Calculations on Cu substituting for Al at the Σ3 (112)[11̄0] symmetric tilt grain boundary in RuAl with the CsCl structure (one solute atom per 0.87 nm²) with r²SCAN (remark: not checked against measurements; a lower, rearranged form isn't counted; the host has moments that may be an artifact) yield an E_seg,min (from a substitutional site in bulk RuAl, negative if bound) of -0.35 eV.